DFT results

## PbSc2TiO6 (R32)
PBE results
electron effective mass: 1.79 m₀

## LaY4N5 (R-3m)
r2SCAN results
electron effective mass: 0.21 m₀

## α-AlAsO4, in the unit cell of AlPO4
PBE results
electron effective mass: 0.50 m₀

## CdF2 (P42/mnm)
PW91 results
electron effective mass: 0.43 m₀
expt.: CdF2 (Fm-3m): electron mass 0.4 m_e